DFT results

* hafnium titanium niobium oxide (HfTiNb2O8) in No. 8: SevenNet-l3i5 (machine-learned potential) highest zone-centre vibration of the computed cell 731.2 cm⁻¹